Computed values

| Compound | Space group | Theory | Remark | Formation energy [eV per atom] |
|---|---|---|---|---|
| hexagonal tungsten sulfoselenide (WSeS) | P6̄m2, #187 | MACE-MPA-0 (machine-learned potential) | doubtful: it includes the strain energy of another functional's geometry | -0.65 |
| trigonal YScGaN₃ | P3m1, #156 | DFT (LDA) | - | -1.51 |